Calculated properties

Task: estimate the PBEsol result for Fe3Pt2Ni3 in Pmmm.
Answer: electronic density of states near the Fermi level (within about 0.4 eV) 0.862 states/eV per atom, spin polarization around the Fermi energy -37.27 % and largest local spin magnetic moment μ_spin 2.989 μB

Task: estimate the HSE06 result for Nb2C in P-3m1.
Answer: electronic density of states near the Fermi level (within about 0.4 eV) 0.265 states/eV per atom